Simulation summary

transition-state theory on optB88-vdW//r²SCAN+rVV10 (no better than guessing on published processes) run on bare C54-TiSi2(001) versus amorphous Si3N4 with 4.3 NH2 and 4.3 NH per nm², initial uptake of MoF6 with no inhibitor, p_precursor = 10 Pa (remark: r2SCAN+rVV10 missed its lab check on sticking probabilities; first steps on ideal surfaces, not a film's selectivity; one patch of a glass that a learned potential made; the slab has a lower form; this approach missed its lab check on selectivity; uptake on TiSi2(001) may be too high) finished: log10 of the uptake rate on TiSi2(001) over that on Si3N4 (250 °C) = 0.5, log10 of the uptake rate on TiSi2(001) over that on Si3N4 (400 °C) = 1.8